Computed values

(In, P) co-doped rutile TiO2 with 1 In and 1 P on Ti sites in 16 formula units, energetically most favorable arrangement found, stress-free monoclinic cell (Cm); GGA-PBEsol (remark: not checked against measurements); calculated band gap: 1.86 eV